[PBEsol] tetragonal Co-Zn-Ga compound Co4ZnGa3 (space group P4/mmm, tetragonal), neutral missing cobalt atom (v_Co) (next to 4 Ga and 4 Zn), 32-site supercell, all Δμ = 0 relative to the elemental phases: energy of formation = 0.5 eV
[r2SCAN] hexagonal W-Mo-Ru-Co compound WMoRu3Co3 (space group P-6m2, hexagonal), rhodium incorporated on the ruthenium sublattice (Rh_Ru), 1 out of 9: unit cell dimension a = 5.306 Å, c lattice constant = 4.181 Å, mean distance between the dopant and its 12 nearest neighbours = 2.630 Å, ΔV_atom/V_atom = -0.019 %
[r2SCAN] tetragonal Ru-Pt-Ni-Al compound RuPtNiAl3 (space group P4mm, tetragonal), lead incorporated on the platinum sublattice (Pb_Pt), 1 out of 4: energy of substitution = 4.8 eV
[r2SCAN] trigonal hafnium nickel arsenide (HfNi2As2) (space group P-3m1, trigonal), neutral missing hafnium atom (v_Hf), 30-site supercell, all Δμ = 0 relative to the elemental phases: energy of formation = 3.1 eV
[PBEsol+DMFT] tetragonal RhCs2F4Cl2 (space group I4/mmm, tetragonal), neutral missing cesium atom (v_Cs), periodic cell with 36 atoms: max. long-lived d moment (PM state) = 0.922 μB, instantaneous d-shell moment (maximum over sites) = 1.454 μB
[rev-vdW-DF2] Ga2TeSe (space group P3m1): directionally averaged hole effective mass (harmonic mean) = 0.193 mₑ
[r2SCAN] Sr2PbO4-type SnCd2O4, calcium incorporated on the tin sublattice (Ca_Sn), 1 out of 4: energy of substitution = 1.9 eV
[TASK] rhombohedral hafnium indium selenide (HfInSe2) (space group R3m, rhombohedral), neutral missing hafnium atom (v_Hf), periodic cell with 28 atoms: mean density of states in a window of roughly ±0.4 eV centred on EF = 0.224 states/eV per atom